According to mBJ, tetragonal Al4PAs2Sb [P-42m] (uniaxially strained by +2.4% along [110], zero transverse strain) has a calculated Eg (direct) of 1.295 eV. According to SCAN, rhombohedral ThSrBr6 [R-3] (-2% (0001) biaxial strain) has a calculated Eg (direct) of 4.447 eV. According to HSE06, AgCuIn2Te4 [I-42m] (+1% biaxial strain in the (001) plane) has a calculated Eg (direct) of 0.675 eV, an energy difference ΔE with respect to the unstrained lattice of 1.034 meV per atom and an average in-plane stress (tensile positive) of 0.508 GPa. At the DSH level, monoclinic AsNO [Cc] (using the PNO cell parameters) shows a calculated Eg (direct) of 6.615 eV.